With r²SCAN+rVV10, we obtain for FrZnI3 [Cmc21] a square root of the a-axis mean-square displacement of I at 298 K of 0.172 Å, an rms vibrational amplitude of I in the b direction at 298 K of 0.205 Å and an rms displacement of I along c at 298 K of 0.168 Å.
With r2SCAN meta-GGA, we obtain for CaBiGaB2O7 [Cmm2] a square root of the a-axis mean-square displacement of Ca at 298 K of 0.083 Å, an rms vibrational amplitude of Ca in the b direction at 298 K of 0.072 Å, an rms displacement of Ca along c at 298 K of 0.078 Å, a square root of the a-axis mean-square displacement of Bi at 298 K of 0.081 Å, an rms vibrational amplitude of Bi in the b direction at 298 K of 0.082 Å and an rms displacement of Bi along c at 298 K of 0.084 Å.
With r2SCAN meta-GGA, we obtain for Y2ZnO4 [C2/m] a square root of the a-axis mean-square displacement of Y at 298 K of 0.069 Å, an rms vibrational amplitude of Y in the b direction at 298 K of 0.064 Å, an rms displacement of Y along c at 298 K of 0.067 Å, a square root of the a-axis mean-square displacement of Zn at 298 K of 0.080 Å, an rms vibrational amplitude of Zn in the b direction at 298 K of 0.144 Å and an rms displacement of Zn along c at 298 K of 0.080 Å.
With r²SCAN+rVV10, we obtain for Ca3Te2Se [Immm] a square root of the a-axis mean-square displacement of Ca at 298 K of 0.104 Å, an rms vibrational amplitude of Ca in the b direction at 298 K of 0.109 Å, an rms displacement of Ca along c at 298 K of 0.104 Å, a square root of the a-axis mean-square displacement of Te at 298 K of 0.097 Å, an rms vibrational amplitude of Te in the b direction at 298 K of 0.094 Å and an rms displacement of Te along c at 298 K of 0.095 Å.
Calculations on ordered WSe0.5S1.5 [Pm] with r²SCAN+rVV10 yield a square root of the a-axis mean-square displacement of S at 298 K of 0.070 Å, an rms vibrational amplitude of S in the b direction at 298 K of 0.070 Å and an rms displacement of S along c at 298 K of 0.079 Å.
With r2SCAN meta-GGA, we obtain for K3Eu(PO4)2 [P21/m] a square root of the a-axis mean-square displacement of P at 298 K of 0.080 Å, an rms vibrational amplitude of P in the b direction at 298 K of 0.082 Å, an rms displacement of P along c at 298 K of 0.074 Å, a square root of the a-axis mean-square displacement of O at 298 K of 0.116 Å, an rms vibrational amplitude of O in the b direction at 298 K of 0.122 Å and an rms displacement of O along c at 298 K of 0.104 Å.
Calculations on BiScIrO6 [P-31c] with r2SCAN meta-GGA yield an rms displacement of Bi along c at 298 K of 0.088 Å, a u_rms of Bi perpendicular to c at 298 K of 0.088 Å, an rms displacement of Sc along c at 298 K of 0.102 Å, a u_rms of Sc perpendicular to c at 298 K of 0.069 Å, an rms displacement of Ir along c at 298 K of 0.079 Å and a u_rms of Ir perpendicular to c at 298 K of 0.057 Å.
Calculations on Rb2Zn3S4 [Ibam] with r2SCAN meta-GGA yield a square root of the a-axis mean-square displacement of S at 298 K of 0.111 Å, an rms vibrational amplitude of S in the b direction at 298 K of 0.111 Å and an rms displacement of S along c at 298 K of 0.114 Å.
Calculations on Ba5Er8Zn4O21 [I4/m] with r2SCAN meta-GGA yield an rms displacement of Ba along c at 298 K of 0.078 Å, a u_rms of Ba perpendicular to c at 298 K of 0.083 Å, an rms displacement of Er along c at 298 K of 0.062 Å, a u_rms of Er perpendicular to c at 298 K of 0.062 Å, an rms displacement of Zn along c at 298 K of 0.073 Å and a u_rms of Zn perpendicular to c at 298 K of 0.072 Å.
With r2SCAN meta-GGA, we obtain for chalcopyrite ZnSiAs2 [I-42d] an rms displacement of Zn along c at 298 K of 0.103 Å, a u_rms of Zn perpendicular to c at 298 K of 0.101 Å, an rms displacement of Si along c at 298 K of 0.081 Å, a u_rms of Si perpendicular to c at 298 K of 0.083 Å, an rms displacement of As along c at 298 K of 0.084 Å and a u_rms of As perpendicular to c at 298 K of 0.083 Å.
With r2SCAN meta-GGA, we obtain for LaRh(BO3)2 [R-3] an rms displacement of O along c at 298 K of 0.111 Å and a u_rms of O perpendicular to c at 298 K of 0.087 Å.
Calculations on KYO2 [R-3m] with r2SCAN meta-GGA yield an rms displacement of K along c at 298 K of 0.095 Å, a u_rms of K perpendicular to c at 298 K of 0.112 Å, an rms displacement of Y along c at 298 K of 0.077 Å, a u_rms of Y perpendicular to c at 298 K of 0.061 Å, an rms displacement of O along c at 298 K of 0.084 Å and a u_rms of O perpendicular to c at 298 K of 0.078 Å.